DFT results

WF6(ads) on a-SiO2, Si-CH3 site density 4.1 /nm² (non-dissociative adsorption, θ = 0.69 nm⁻²) was studied in RPBE-D3//r²SCAN+rVV10 (remark: not checked against measurements; one small patch, and a learned potential made the glass), where its electronic adsorption energy ΔE_ads, exothermic negative equals -0.44 eV.

Within ωB97M-V//r²SCAN+rVV10, ZrCl4 on mono-F-terminated Si(100)-(2×1), both dimer atoms carrying one F each (non-dissociative adsorption, θ = 0.85 nm⁻²) (remark: not checked against measurements; at best metastable, as a reacted form is lower in r2SCAN+rVV10) is found to have an electronic adsorption energy ΔE_ads, exothermic negative of -0.81 eV.